DFT results

Ni4MgO8 (R-3m)
functional: r²SCAN+U
remark: with a gain too small to trust
spin-spiral rotation angle per unit length: 224 ° per nm
modulation period of the spiral spin structure: 16 Å
angular deviation δθ from collinearity for the nearest twisted spin pair in the magnetic spiral: 63 °

Ba3Cr2Se6 (R-3c)
functional: DFT-r2SCAN
remark: with a gain too small to trust
spin-spiral rotation angle per unit length: 271 ° per nm
modulation period of the spiral spin structure: 13 Å
angular deviation δθ from collinearity for the nearest twisted spin pair in the magnetic spiral: 60 °